formula  space group  method  average volume per atom [Å³/atom]
MnCo3Si4  R3  r2SCAN meta-GGA  10.8
TaRhGa  P-62m, no. 189  r2SCAN meta-GGA  15.2
Hg4MnTe4Se  I-4, no. 82  r2SCAN+rVV10  32.7
Ca2V2O7  C2/m, no. 12  r2SCAN+U  14.7